Calculated properties

| Formula | Symmetry | Functional | Average bond length from W to its 14 closest atoms [Å] |
|---|---|---|---|
| orthorhombic MoW2Co | Ama2 | r2SCAN | 2.843 |